Simulation summary

## KInO2 (No. 166)
SevenNet-l3i5 (machine-learned potential) results
enthalpy of formation: -1.31 eV per atom

## PoPBr (No. 156)
vdW-DF-cx results
cell volume per atom: 27.0 Å^3/atom

## Ga3Al3N5P (No. 25), -0.5% [010] uniaxial strain
PBEsol results
cell volume per atom: 12.1 Å^3/atom

## BaCdO2 (No. 123)
MACE-MPA-0 (machine-learned potential) results
K0: 76 GPa

## MoRu2B4 (No. 71), with the lattice vectors of MoFe2B4
LAK results
calculated energy band gap: 0.00 eV

## NaLiScSbS4 (No. 10)
PET-OMAD-S (machine-learned potential) results
enthalpy of formation: -1.25 eV per atom

## C7H9NO2S (No. 1)
rev-vdW-DF2 results
CBM effective mass: 7.49 m_e

## FeTi2Si2 (No. 71), shear strain of +1.5% between the [001] and [010] directions
PBEsol results
average DOS within approximately ±0.2 eV of the Fermi level: 0.720 states/eV per atom
E_strained − E_unstrained: 1.285 meV atom⁻¹
shear stress: 2.023 GPa

## V2Ru4ZnSi (No. 129), +4.5% (100) biaxial strain, out-of-plane dimension fixed
MACE-MPA-0 (machine-learned potential) results
E_strained − E_unstrained: 81.94 meV atom⁻¹
average of the two in-plane principal stresses (tension taken as positive): 18.80 GPa

## HfZrS3 (No. 12), +1.6% [100] uniaxial strain
PET-MAD-S 1.6 (machine-learned potential) results
cell volume per atom: 20.2 Å^3/atom

## Ca4N2Se (No. 63), at p = 5 GPa
vdW-DF2 results
calculated energy band gap: 0.97 eV

## Rb3NbTe4 (No. 217)
LDA results
remark: doubtful: it includes the strain energy of another functional's geometry
enthalpy of formation: -0.71 eV per atom